## bixbyite In2O3 [Ia-3, no. 206], W_In-V_In, charge +1, spin 1/2, on the In site with 6 O at a mean 2.18 Å and the In site with 6 O at a mean 2.19 Å, about C1 symmetry, nucleus: In with 6 O at 2.07 to 2.30 Å, 2.3 Å from the atom with the most spin
HSE results
remark: this charge is never the stable one; the isotropic part lacks core polarization
¹¹⁵In isotropic hyperfine constant: -147 MHz
anisotropic ¹¹⁵In hyperfine interaction constant b (A∥ = a + 2b): -1.83 MHz